Calculated properties

HSE06 predicts that Tl2MnGeSe4 [No. 121] has a theoretical energy band gap of 0.99 eV.

r2SCAN+rVV10 predicts that MoBi2S [No. 12] has a V_zz at the Mo nucleus of -3.97 ×10²¹ V/m², an electric field gradient asymmetry η at the molybdenum nucleus of 0.48, a modulus of the molybdenum nuclear quadrupole coupling e²Qq/h of 2.11 MHz, a position of the highest-frequency peak in the molybdenum NQR spectrum of 0.608 MHz, a V_zz at the S nucleus of -3.36 ×10²¹ V/m² and an electric field gradient asymmetry η at the sulfur nucleus of 0.04.

r2SCAN shifted to the HSE06 gap predicts that Y3Ga5SnO14 [No. 150] has a RI (long-wavelength limit) of 1.87, an electronic dielectric constant of 3.49, a real part of the complex refractive index at 589 nm of 1.90, a birefringence in the long-wavelength limit of 0.039, a Δn at 589 nm of 0.040 and a V-number of 45.

HSE06 gives LaNdN2 [No. 166] (remark: 4f levels left out) a theoretical energy band gap of 0.77 eV.

r2SCAN+U gives Bi2FeTiO6 [No. 1] a Ti 3d orbital occupancy per atom of 1.9, a normalized first moment of the occupied Ti 3d projected density of states about the VBM of -4.58 eV, an O 2p orbital occupancy per atom of 5.0 and a normalized first moment of the occupied O 2p projected density of states about the VBM of -3.98 eV.

r2SCAN predicts that CuScSnS3 [No. 36] has a hole eff. mass (c direction) of 1.2 m_0, a hole effective mass along a of 1.5 m_0 and a m*_h,b of 2.5 m_0.

r2SCAN+U+rVV10 predicts that Tl2Ni(SeO3)2 [No. 12] has an absolute value of the spin moment μ_S at the Ni site (SOC included) of 1.66 Bohr magnetons.

r2SCAN predicts that HfZrIr2As2 [Pm] has a volume of 19.0 Å³ per atom.

r2SCAN gives Ca2Ni3N2 [No. 64] a calcium 3d density of states at the Fermi energy per eV per calcium atom of 0.15, a nickel 3d density of states at the Fermi energy per eV per nickel atom of 0.51 and a nitrogen 2p density of states at the Fermi energy per eV per nitrogen atom of 0.28.

r2SCAN gives YRh3Ge2 [No. 191] a ratio of absorption cross-section to particle volume for a small sphere suspended in water at wavelengths of 400 to 700 nm of 19 μm²/μm³ and a ratio of absorption cross-section to particle volume for a small sphere suspended in water at wavelengths of 700 to 1350 nm of 3.4 μm²/μm³.

r2SCAN gives Ba2MgReO6 [Fm-3m] an absolute value of the spin moment μ_S at the Re site (SOC included) of 0.45 Bohr magnetons and a net spin magnetic moment including spin–orbit interaction of 0.97 μB per formula unit.

r2SCAN predicts that Mg2Ga7Al2 [No. 2] has a ratio of absorption cross-section to particle volume for a small sphere suspended in water at wavelengths of 400 to 700 nm of 6.2 μm²/μm³ and a ratio of absorption cross-section to particle volume for a small sphere suspended in water at wavelengths of 700 to 1350 nm of 1.9 μm²/μm³.